DFT results

crystal & symmetry & system & method & remark & result \\
\hline
amorphous multicomponent oxide with In, Ga and Zn cations in a mole ratio of 5:1:6 & - & O atom (bonded to 4 In; 2.86 Å from the defect) at interstitial H (charge +1; as a hydroxyl; nearest metals In at 2.6 Å, In at 2.6 Å, In at 2.7 Å, In at 2.8 Å and Zn at 3.5 Å) & LAK on r2SCAN geometries & such values missed their lab check; a learned potential made the glass; includes a lasting rearrangement of the glass & C_Q (e²qQ/h) of ¹⁷O 3.77 MHz \\
rutile TiO$_{2}$/SnO$_{2}$ (100) superlattice & - & 2 and 2 cation planes in turn, stress-free, space group Pc, the ideal rutile cell's axes, single domain at 0 K and fixed strain & LDA & the same calculation in r2SCAN+rVV10 missed its lab check; the cell is polar, so this may be a frozen ferroelectric's response; undoped rutile TiO2 comes out much too soft & out-of-plane dielectric constant between fields of ±1 MV/cm 21.2; field-induced out-of-plane polarization at 1 MV/cm 1.79 μC/cm2; dielectric energy density under a field of 1 MV/cm applied normal to the layers 0.90 J/cm³ \\
the reaction Mo(CH2CHCH2)Cp(CO)2* + O* → Mo(CH2CHCH)Cp(CO)2* + OH* on Mo(110) & - & - & rev-vdW-DF2 & - & carbon-hydrogen distance in the activated complex (bond being broken) 1.45 Å; transition-state H–O distance for the bond being formed 1.28 Å; ν$_{imag}$ of the transition state (magnitude, slab frozen) 1443 cm-1; total net Bader charge of the adsorbed species in the TS geometry -3.50 e; ZPE correction to the forward barrier -0.11 eV \\
amorphous SiO$_{2}$ surface with an OH density of 4.1 nm⁻² & - & reaction O-H* + Ru(EtCp)(NC4H4) → O-Ru(EtCp)* + pyrrole (Ru(EtCp)(NC4H4) = (ethylcyclopentadienyl)(pyrrolyl)ruthenium) at a full inhibitor layer of bis(dimethylamino)dimethylsilane (bound by SiMe2(NMe2)2 + H* → SiC4H12N* + C2H7N; 2.1 per nm²), less one molecule per cell,, 1.45 nm² surface unit cell, gas-phase pressure of 10 Pa & transition-state theory on r2SCAN+rVV10 & not checked against measurements; one patch of a glass that a learned potential made; the reference layer relaxed to a lower form; the slab has a lower form; with estimated vibrations & E$_{a}$ for desorption of the gaseous product (Arrhenius, 250 °C) 1.04 eV; log10 of the pre-exponential factor for product desorption in s⁻¹ at 250 °C 17.7; 250 °C desorption rate constant of the gaseous product, as log10(k/s⁻¹) 7.6 \\
CaSi & Cmcm & randomly placed Ca vacancies, 6.2 per 100 lattice sites, or 12% of the Ca sites, atoms at rest, averaged over directions & r2SCAN + Kubo-Greenwood on PBEsol geometries & not checked against measurements; the host has few or slow carriers, so it may be off severalfold & residual resistivity ρ$_{0}$ 226 μΩ·cm; concentration-normalised residual resistivity of the defects 36 μΩ cm per % of sites \\
a-Si$_{3}$N$_{4}$ slab terminated by NH$_{2}$ (4.3 nm⁻²) and NH (4.3 nm⁻²) & - & reaction [CHO2]* + Ru(EtCp)2 → EtCp* + [CHO2]Ru(EtCp) (Ru(EtCp)2 = bis(ethylcyclopentadienyl)ruthenium) at a full inhibitor layer of HCOOH (bound by HCOOH + NH2* → CHO2* + NH3; 4.3 per nm²), less one molecule per cell,, 1.16 nm² surface unit cell, gas-phase pressure of 10 Pa & transition-state theory on ωB97M-V//r2SCAN+rVV10 & not checked against measurements; a higher saddle may lie on the way; crowded by its periodic images; from a constrained structure, not a true saddle; its edge-sharing tetrahedra may be unusually reactive; one patch of a glass that a learned potential made; the slab has a lower form; with estimated vibrations & log10 k$_{fwd}$ (k$_{fwd}$ in s⁻¹, adsorbed reactant) at 250 °C -29.2 \\
complex of Mo(CH$_{3}$)F$_{4}$ with Al(CH$_{3}$)$_{2}$F formed when MoF$_{5}$ and Al(CH$_{3}$)$_{3}$ exchange ligands in the gas phase & - & calculated as a doublet & ωB97X-V & - & Mo–F distance (bond broken in the reaction) 2.24 Å; Mo-F MBO (bond broken on reaction) 0.28; Al–C distance (bond broken in the reaction) 4.67 Å; Al-C MBO (bond broken on reaction) 0.00; separation of the molybdenum and carbon atoms between which the reaction forms a bond 2.06 Å; Mayer bond index of the Mo-C bond that the reaction creates 1.19 \\
SiMe4 adsorbed on Si(111), with one H on each top Si atom & - & molecular adsorption, coverage 0.87 nm⁻² & r2SCAN+rVV10 & - & d$_{min}$(H_ads···H_surf), nonbonded 2.45 Å \\
gas-phase dissociation CH2SiMe3 → CH3Si(CH2)CH3 + CH3 & - & parent molecule: trimethylsilylmethyl radical & ωB97M-V//ωB97X-D3(BJ) & not checked against measurements & D_0 2.31 eV \\
bare Ru(0001) surface & - & HfI4 adsorbed on a full inhibitor layer of aniline (bound by aniline → C6H6N* + ½ H2; 1.9 per nm²), lateral cell area: 1.57 nm² & transition-state theory on r2SCAN+rVV10 & not checked against measurements; with estimated vibrations & Arrhenius activation energy of molecular desorption at 250 °C 1.92 eV; log10 of the prefactor of molecular desorption in s⁻¹ at 250 °C 18.5; log10(k$_{des}$/s⁻¹) for molecular desorption at 150 °C -4.4; log10(k$_{des}$/s⁻¹) for molecular desorption at 250 °C 0.0; log10(k$_{des}$/s⁻¹) for molecular desorption at 350 °C 2.9 \\
lone platinum (Pt) atom on free-standing monolayer h-BN with an isolated B vacancy, lattice stretched 6% in both in-plane directions & - & at its adsorption site & r2SCAN+rVV10 & this method missed its lab check & perpendicular distance from the mid-plane of the sheet 0.69 Å \\
amorphous multicomponent oxide with In, Ga and Zn cations in a mole ratio of 2:1:1 & - & O atom (bonded to 1 In, 1 Ga and 2 Zn; 3.53 Å from the defect) at interstitial H (charge +1; as a hydroxyl; nearest metals Ga at 2.3 Å, In at 2.4 Å, Ga at 2.5 Å, Ga at 2.8 Å and In at 3.0 Å) & r2SCAN & not checked against measurements; a learned potential made the glass; without the cell's charged background, about 0.2 eV higher per unit of positive charge; with the core hole its sign may differ & initial-state O 1s core-level binding energy shift relative to the O average in the defect-free film 0.32 eV; initial-state O 1s core-level binding energy shift relative to the same atom in the defect-free structure 0.08 eV \\
alpha-gallium nitride & - & missing N atom (v$_{\mathrm{N}}$), charge 0, spin 1/2, about Cs symmetry, nucleus: N with 4 Ga at 1.94 to 1.95 Å, 1.95 Å from the atom with the most spin & HSE06 & - & isotropic ¹⁴N hfcc 31.0 MHz; ¹⁴N anisotropic hyperfine constant b (A∥ = a + 2b) 2.96 MHz; quadrupolar coupling constant C$_{Q}$ for nitrogen-14 0.16 MHz; η 0.89; atomic spin population (Voronoi partitioning) 0.068 electrons; l = 0 projected spin population in the atom's PAW sphere 0.010 electrons \\
pristine W(110) & - & Hf atom (bonded to 4 Br, and to W of the surface) of intact adsorbed HfBr4, surface coverage 0.88 nm⁻² & RPBE ΔSCF on r2SCAN+rVV10 geometries & its lab check passed, but had no case like this; its calibration, in a metal, may not carry over; at best metastable, as a reacted form is lower; less sure for a transition metal in a compound & Hf 4f7/2 binding energy (referenced to the Fermi level, calibrated to one measured line) 15.22 eV \\
gaseous GaMe2(NSi2H6) & - & name: (disilylamido)dimethylgallium & binary-encounter-Bethe (BEB) theory on Hartree-Fock orbitals with an ωB97M-V threshold & not checked against measurements & total ionization cross section at an incident electron energy of 10 eV 0.0999 Å²; total ionization cross section at an incident electron energy of 12 eV 0.563 Å²; total ionization cross section at an incident electron energy of 15 eV 2.31 Å²; total ionization cross section at an incident electron energy of 20 eV 6.83 Å²; total ionization cross section at an incident electron energy of 30 eV 13.1 Å²; total ionization cross section at an incident electron energy of 50 eV 17.8 Å² \\
rutile-type TiO$_{2}$ with 2 substitutional Ga on the Ti sublattice and 1 vacancy on the O sublattice per 8-formula-unit cell & - & most stable candidate in the search, (110) layer of P1 symmetry locked in plane to the IrO$_{2}$ lattice & PBEsol & not checked against measurements; for one orientation of the dopants & lowest optical phonon frequency ω(Γ) for the 23-atom cell with no LO-TO correction 70 cm-1; highest long-wavelength optical phonon frequency (23-atom cell, no longitudinal-transverse splitting) 811 cm-1 \\
gaseous Zr(NCO)(NMe2)3 & - & - & PBE0-D3(BJ) & - & dipole moment 4.39 D; energy of the highest-lying occupied molecular orbital -6.44 eV; computed ΔE$_{HOMO}$-LUMO 6.01 eV; ZPE 674.9 kJ/mol; S°_298 594 J/(mol K); harmonic IR peak position of the most intense band 2332 cm-1 \\
Ba-substituted polar orthorhombic Hf$_{0.5}$Zr$_{0.5}$O$_{2}$ with Ba on 3.12% of cation sites and 1.56% of the O sites vacant to compensate it & - & single-domain (001) epitaxial film at +1% in-plane biaxial strain, single Zr$_{16}$Hf$_{15}$BaO$_{63}$ SQS, 1 ∥ long axis, 3 ∥ polarization defined relative to the fluorite phase & PBEsol & not checked against measurements & effective thin-film piezoelectric coefficient d$_{33}$,f (substrate-clamped, along the surface normal) -5.09 pm/V \\
an interstitial O2 molecule in amorphous In-Zn oxide (In:Zn = 1:2) & - & at a site beside a void where it rests at charge 0 as a triplet O2 molecule, with O bonded to In at 2.52 Å, In at 2.55 Å, and O bonded to Zn at 2.49 Å & HSE06 (relaxed in HSE06) & a learned potential made the glass; not checked against measurements, and a related check on crystals missed; one site in one model & (0/-1) acceptor level below the conduction band 0.76 eV \\
S + Ba system (two neutral atoms in free space) & - & most stable electronic state found, plus sign indicates excess positive charge on the Ba side & scalar-relativistic r2SCAN & - & dipole moment at a separation of 1.2 Å 1.79 D; dipole moment at a separation of 1.3 Å 1.67 D; dipole moment at a separation of 1.4 Å 1.85 D; dipole moment at a separation of 1.5 Å 1.84 D; dipole moment at a separation of 1.6 Å 1.40 D; dipole moment at a separation of 1.8 Å 2.97 D \\
non-crystalline In-Zn oxide of metal composition In:Zn = 1:5 & - & Zn atom (bonded to 4 O; 3.49 Å from the defect) at an O vacancy holding two H (charge 0; as two H on metals; the missing O was bonded to 3 In; nearest metals In at 2.0 Å, In at 2.3 Å, In at 2.8 Å, Zn at 3.5 Å and Zn at 3.6 Å) & HSE06 on r2SCAN geometries & such values missed their lab check; a learned potential made the glass & zinc-67 quadrupolar coupling C_Q -17.5 MHz \\
wurtzite beryllium oxide & - & Si at the Be position (Si$_{\mathrm{Be}}$), charge state 0, defect concentration 1×10²⁰ cm⁻³, orientational average & PBEsol (partly with r2SCAN force constants) + T-matrix and Boltzmann transport & the same calculation in r2SCAN missed its lab check; rough, as a distortion around the defect is nearly unstable & κ$_{ph}$ at T = 200 K 138 W/m-K; κ$_{ph}$ at T = 400 K 109 W/m-K; κ$_{ph}$ at T = 600 K 83.9 W/m-K \\
Mo2N & I41/amd & Au on N's site & optB86b-vdW on r2SCAN geometries & not checked against measurements; the host's order may not be its lowest; the perfect host can distort, which makes this less sure & solution energy of Au relative to bulk Au and N$_{2}$ 7.29 eV \\
substitutional Al on the Hf site with a paired O vacancy at the 180° domain boundary on the (100) plane in polar Pca2₁ Hf$_{0.5}$Zr$_{0.5}$O$_{2}$ & - & with the tetragonal pattern reversed and the polar layers in register, cations ordered in planes that alternate along c, charge +1, defect at (0, 0, 0) and (0.25, -0.25, -0.25) of the non-polar parent's cell, 3-fold O site, one defect per 51 Å² of wall, wall moving with oxygen crossing the cation plane & HSE06 on r2SCAN+rVV10 geometries & not checked against measurements & energy barrier for moving the defect-free domain wall over the same wall area 0.106 eV \\